Simulation summary

Q: What does DFT (r2SCAN) give for the (110) surface plane of GeO₈Y₄ (No. 62) (YO termination above O)?
A: The E − E_VBM of occupied surface states is 0.38 eV, the empty surface state depth below EC is 1.68 eV and the isotropic surface stress f (tensile positive) is 0.0 N/m.

Task: estimate the r2SCAN with HSE06 band edges result for a substitutional Al impurity at the Si site (AlSi) in clinopyroxene zinc metasilicate (remark: further charges may be stable).
Answer: number of unpaired spins in charge state 0 1 and number of unpaired spins in charge state -1 0.00

Q: What does DD-RSH-CAM give for interstitial Co (Coᵢ) in zinc blende gallium arsenide (remark: further charges may be stable)?
A: The ZPL (e⁻ capture at q = +2) is 1.11 eV, the reorganization energy for electron capture by the q = +2 defect is 0.43 eV, the luminescence band maximum for radiative capture of an electron by the defect with charge +2 is 0.68 eV and the photoluminescence linewidth at room temperature for recombination of a conduction-band electron with the defect in charge state +2 is 0.35 eV.

Task: estimate the hybrid DFT (HSE06) result for the (001) surface plane of CdCu₂GeTe₄ (No. 121) (a half-occupied layer of Cu termination above 2 Te, from the bulk band edges).
Answer: electron affinity 4.24 eV

Task: estimate the DFT (r2SCAN) result for the (100) surface plane of Ca₂O₈Sn₃ (No. 12) (Ca termination above 4 O).
Answer: shift of the outer Ca atoms toward the vacuum, relative to the slab midplane -0.40 Å

Q: What does r2SCAN with HSE06 band edges give for a substitutional O impurity at the As site (OAs) in As₄CdGa₄S (No. 160) (site 3a at 0 0 0.05, in the growth that favours it most) (remark: further charges may be stable)?
A: The formation energy with the Fermi level at midgap is 2.21 eV.

Task: estimate the hybrid DFT (HSE06) result for a substitutional Ce impurity at the La site (CeLa) in La₆MoO₁₂ (No. 148) (remark: further charges may be stable).
Answer: donor level (+1/0) above Ev 2.80 eV and donor level (+1/0) below Ec 0.93 eV

Task: estimate the r2SCAN+rVV10 result for a self-trapped hole in WOBr4 (I4).
Answer: energy gain upon self-trapping 0.31 eV, Et − Ev 1.00 eV and lattice distortion energy 0.69 eV